First-principles data

TPSS run on Si3GeC2 (space group P21) (remark: doubtful: it includes the strain energy of another functional's geometry) finished: energy of mixing from SiGe and SiC in the Cmc21 structure = -85.29 meV/atom